Simulation summary

Compound & Symmetry & Theory & Result \\
\hline
NaSr2LiCl6 & R3 & DD-r2SCANH & theoretical band gap 8.81 eV \\
NbK$_{3}$S$_{4}$ & #217 & PET-OMAD-S (machine-learned potential) & volume 28.2 Å³ per atom \\